{"compound": "monoclinic ordered ScAgAl0.5In0.5", "space_group": "Pm", "method": "optB88-vdW", "remark": "doubtful: it includes the strain energy of another functional's geometry", "energy of mixing from ScAgIn and ScAgAl in the P-6m2 structure [meV/atom]": 13.17}